Simulation summary

Within DFT-r2SCAN, neutral antisite Zn on the Ge sublattice in Ag2ZnGeTe4 (I-42m, No. 121) (32-atom cell, μi = μi(pure element)) is found to have a formation energy of -0.45 eV.
Neutral C at an interstitial site in titanium tantalum germanide Ti3Ta2Ge3 (P6_3/mcm, No. 193) (32-atom cell, μi = μi(pure element)) was studied in DFT-HSE06 (remark: doubtful: it includes the strain energy of another functional's geometry), where its formation energy equals -2.39 eV.
Within BEEF-vdW, a neutral Ni vacancy (site 2 of 4) in MgY3Ni8 (Cm) (36-atom cell, from the pure elements) (remark: doubtful: it includes the strain energy of another functional's geometry) is found to have a formation energy of 1.89 eV.
A neutral W-on-S antisite in TaW3S2Se6 (Pmm2) (24-atom cell, from the pure elements) was studied in vdW-DF2 (remark: doubtful: it includes the strain energy of another functional's geometry), where its formation energy equals 4.25 eV.
Within DFT-HSE06, a neutral N self-interstitial in Ba2ZnNAs (P2_1/m, No. 11) (30-atom cell, μi = μi(pure element)) (remark: doubtful: it includes the strain energy of another functional's geometry) is found to have a formation energy of 0.81 eV.
A neutral vacancy on the Al sublattice (4-fold site) in lanthanum aluminum silicide LaAl3Si (I4mm, No. 107) (25-atom cell, μi = μi(pure element)) was studied in r²SCAN+rVV10 (remark: doubtful: it includes the strain energy of another functional's geometry), where its formation energy equals 0.64 eV.
Within DFT-r2SCAN, a neutral vacancy on the Ru sublattice (next to 8 Al, 2 Co and 4 Ru) in Nb-Ru-Co-Al compound NbRu3Co2Al4 (P4mm, No. 99) (40-atom cell, μi = μi(pure element)) is found to have a formation energy of 1.75 eV.
Neutral antisite P on the Ga sublattice in In3GaP3Sb (Amm2, No. 38) (32-atom cell, μi = μi(pure element)) was studied in MACE-MPA-0 (machine-learned potential), where its formation energy equals 1.42 eV.
Neutral antisite As on the In sublattice (next to 1 As and 3 Sb) in In2Al5As6Sb (Cm, No. 8) (42-atom cell, μi = μi(pure element)) was studied in DFT-r2SCAN, where its formation energy equals 0.79 eV.
Within DFT (LDA), neutral antisite P on the Ga sublattice (site 4 of 4) in Ga6N5P (R3, No. 146) (24-atom cell, μi = μi(pure element)) (remark: doubtful: it includes the strain energy of another functional's geometry) is found to have a formation energy of 3.43 eV.
Neutral antisite Mo on the Ta sublattice (site 3 of 4) in tantalum niobium molybdenum carbide Ta4NbMo2C7 (Cm, No. 8) (42-atom cell, μi = μi(pure element)) was studied in r²SCAN+SOC, where its formation energy equals 1.44 eV.
Within DFT-PBEsol, a neutral Cs self-interstitial in cesium lanthanum indium bromide CsLaIn2Br6 (R3, No. 146) (30-atom cell, μi = μi(pure element)) is found to have a formation energy of -0.34 eV.
A neutral vacancy on the Pd sublattice in Sc-Pd compound Sc3Pd2 (R-3, No. 148) (supercell size: 30 atoms, chemical potential limit: Sc-rich) was studied in DFT-PBEsol, where its formation energy equals 0.52 eV.
Within DFT-PBEsol, a neutral O vacancy in CaBi2O6 (P-31m) (27-atom cell, from the pure elements) is found to have a formation energy of 1.68 eV.
Neutral antisite Ge on the Mn sublattice (next to 8 Mn and 4 Si) in Mn6GeSi (P4/mmm, No. 123) (32-atom cell, μi = μi(pure element)) was studied in r²SCAN+rVV10, where its formation energy equals -0.23 eV.
Within WC, a neutral As self-interstitial in Ga2Al2BAs5 (R3m, No. 160) (40-atom cell, μi = μi(pure element)) (remark: doubtful: it includes the strain energy of another functional's geometry) is found to have a formation energy of 1.41 eV.
A neutral vacancy on the Sn sublattice in Mg2SnGeN4 (Pc, No. 7) (32-atom cell, μi = μi(pure element)) was studied in SevenNet-l3i5+D3(BJ) (machine-learned potential), where its formation energy equals 8.86 eV.
Within DFT-PBEsol, neutral antisite Pt on the Rh sublattice in platinum rhodium sulfide PtRh2S4 (I4_1/amd, No. 141) (28-atom cell, μi = μi(pure element)) is found to have a formation energy of 0.35 eV.
Neutral B at an interstitial site in Au-Ag compound Au2Ag (I4/mmm, No. 139) (supercell size: 27 atoms, chemical potential limit: Ag-rich) was studied in DFT-PBEsol (remark: doubtful), where its formation energy equals 1.78 eV.
Within DFT-HSE06, a neutral Si vacancy (next to 2 Si and 2 Sn) in SnSi2Ge3 (Pmm2) (24-atom cell, from the pure elements) (remark: doubtful: it includes the strain energy of another functional's geometry) is found to have a formation energy of 2.69 eV.
A neutral Pb vacancy in La2PbI2 (R-3m) (35-atom cell, from the pure elements) was studied in r²SCAN+D3(BJ), where its formation energy equals 3.19 eV.
Within DFT-r2SCAN, neutral antisite Pb on the Na sublattice (site 2 of 2) in sodium lead cadmium chloride Na2PbCdCl6 (R3, No. 146) (30-atom cell, μi = μi(pure element)) is found to have a formation energy of 3.72 eV.
Within DFT-PBEsol, neutral antisite Al on the Ga sublattice in indium gallium aluminum nitride InGa6AlN8 (F-43m, No. 216) (32-atom cell, μi = μi(pure element)) is found to have a formation energy of -1.73 eV.
Neutral antisite As on the Ga sublattice (next to 1 As and 3 P) in Ga3Al5P4As4 (R3m, No. 160) (48-atom cell, μi = μi(pure element)) was studied in DFT-HSE06 (remark: doubtful: it includes the strain energy of another functional's geometry), where its formation energy equals 2.66 eV.
Within DFT-HSE06, a neutral vacancy on the Pt sublattice (site 1 of 7) in Pt-In compound Pt11In5 (P2/m, No. 10) (supercell size: 32 atoms, chemical potential limit: Pt-rich) (remark: doubtful: it includes the strain energy of another functional's geometry) is found to have a formation energy of 1.56 eV.
Within DFT-PBEsol, a neutral vacancy on the Te sublattice (next to 2 Cd and 2 Mg) in Mg2Cd3Se2Te3 (Imm2, No. 44) (30-atom cell, μi = μi(pure element)) is found to have a formation energy of 2.68 eV.
Within DFT-HSE06, neutral antisite Sc on the Al sublattice in Sc-Fe-Al compound ScFeAl2 (P4/mmm, No. 123) (32-atom cell, μi = μi(pure element)) (remark: doubtful: it includes the strain energy of another functional's geometry) is found to have a formation energy of -0.40 eV.
Within DFT-PBEsol, a neutral As self-interstitial in zirconium palladium arsenide ZrPdAs (P31m, No. 157) (27-atom cell, μi = μi(pure element)) is found to have a formation energy of 3.40 eV.
A neutral La vacancy (12-fold site) in La2Ag2Sn3 (P21/m) (28-atom cell, from the pure elements) was studied in DFT-r2SCAN, where its formation energy equals 3.52 eV.
Within DFT-r2SCAN, a neutral vacancy on the Mo sublattice (site 2 of 2) in Ti-Ta-Mo compound TiTaMo4 (Cmmm, No. 65) (36-atom cell, μi = μi(pure element)) is found to have a formation energy of 3.83 eV.
A neutral Al vacancy in Fe4AlSi3 (P4/mmm) (32-atom cell, from the pure elements) was studied in DFT-PBEsol, where its formation energy equals 2.78 eV.
Within DFT-r2SCAN, a neutral vacancy on the Pd sublattice in Mg-Pd compound Mg2Pd (I4_1/amd, No. 141) (supercell size: 48 atoms, chemical potential limit: Mg-rich) is found to have a formation energy of 0.36 eV.